{"formula": "amorphous InGaZnO4 of low density (4.75 g/cm³)", "case": "O atom (neighbours Ga at 1.81 Å (which has 4 O), Zn at 1.92 Å (4 O), In at 2.12 Å (5 O); 3.58 Å from the defect) at an O vacancy holding one H (charge -1; as H on metal; the missing O was bonded to 2 In and 1 Ga; nearest metals Ga at 1.8 Å, In at 2.2 Å, Zn at 2.7 Å, Ga at 3.0 Å and In at 3.2 Å)", "xc": "r2SCAN", "remark": "such values missed their lab check; a learned potential made the glass; it may ionize in a larger cell; metals trap two of the electrons, and in HSE06 such forms are almost never as stable as charge +1", "¹⁷O QCC (C_Q) [MHz]": 4.47, "electric field gradient asymmetry parameter": 0.46}
{"formula": "the reaction CH3NH2* → CH3NH* + H* on Ru(10-11)", "xc": "r²SCAN+rVV10//rev-vdW-DF2", "remark": "the same calculation in rev-vdW-DF2 missed its lab check", "forward activation barrier from the adsorbed reactant [eV]": 0.87, "energy of the activated complex relative to the reactant in the gas phase [eV]": -0.69}
{"formula": "Al substituting for Co at the coincidence interface of Si-terminated CoSi2(111) with Ti(0001)", "case": "one solute atom per 0.86 nm², matched at 7:12 surface cells, rotated by 10.9°, Ti strained by -2.2% and -2.2%", "xc": "r2SCAN", "remark": "not checked against measurements; an idealized interface, with no sites tried inside the Ti; the partner has distorted; the host has moments that may be an artifact; the interface was relaxed in a higher electronic state", "min E_seg vs. substitutional solute in bulk CoSi2 (E_seg < 0: segregation favored) [eV]": -0.46}
{"formula": "pristine Mo(110)", "case": "ordered monolayer of the phosphonic acid C12H27O3P (R-PO(OH)2 → RPO3* + H2, R = dodecyl), 3.58 molecules per nm², 1 per cell", "xc": "rev-vdW-DF2", "total number of gauche linkages in the tails [per cell]": 0, "average number of bonds anchoring the adsorbate to the surface [per molecule]": 5, "average adsorbate–substrate bond length d(O–Mo) [Å]": 2.25}